Calculated properties

compound; symmetry; system; theory; remark; highest optical phonon frequency at Γ [cm-1]
Li2YScSe4; P2/m, #10; -; PBEsol; without LO-TO splitting; 302
VFe2Al; P4/mmm; -; PBEsol; without LO-TO splitting; 418
Hg2SiSe4; I-42m, #121; -; MACE-MPA-0 (machine-learned potential); without LO-TO splitting; 387
W3Mo2Ru5; P4/mmm, #123; -; PBEsol; without LO-TO splitting; 216
Hf2Pd3Si4; P-3m1, #164; -; PET-OMat-S (machine-learned potential); without LO-TO splitting; 303
Nb10Pb7; P-31m, #162; -; PBEsol; without LO-TO splitting; 235
La2Pd4As3Sb; P-4m2; -; PET-OMat-S (machine-learned potential); without LO-TO splitting; 225
TiMnCoSn; F-43m; -; PBEsol; without LO-TO splitting; 267
TiPt2Si6; P-3m1, #164; -; PET-OMat-S (machine-learned potential); without LO-TO splitting; 353
La3Fe2Ge4; C2/m, #12; -; MACE-MPA-0 (machine-learned potential); without LO-TO splitting; 244
ZnGeH6; R-3, #148; -; SevenNet-l3i5 (machine-learned potential); without LO-TO splitting; 1561
Co4Cu3; I4/mmm; -; MACE-MPA-0 (machine-learned potential); without LO-TO splitting; 239
HgZnSSe; R3m, #160; biaxial ε_∥ = +3%, (0001) plane; LDA; without LO-TO splitting; 271
MgTaAu6; P4/mmm, #123; -; r2SCAN; without LO-TO splitting; 207
Fe4IrNiSi2; P-4m2, #115; -; PET-OMat-S (machine-learned potential); without LO-TO splitting; 328
RbMgCuTe2; I-4m2; -; PET-MAD-S 1.6 (machine-learned potential); without LO-TO splitting; 285
In7PAs4Sb2; R3m; -; PBEsol; without LO-TO splitting; 298
Zn2SnSe4; I-42m, #121; -; SevenNet-0 (machine-learned potential); without LO-TO splitting; 203
Y3Ga2SiGe; Cm; -; PET-OMAD-S (machine-learned potential); without LO-TO splitting; 334
NaBaAs; P-62m, #189; -; SevenNet-0 (machine-learned potential); without LO-TO splitting; 155
Cs6AgAuSe2; P-6m2, #187; -; PBEsol; without LO-TO splitting; 147
Ti3NbCu2; P4/mmm; -; PBEsol; without LO-TO splitting; 261
MgNi5Sn; P4/mmm, #123; -; PET-OMat-S (machine-learned potential); without LO-TO splitting; 354
CsCdP3O6; R3, #146; -; MACE-MPA-0 (machine-learned potential); without LO-TO splitting; 1013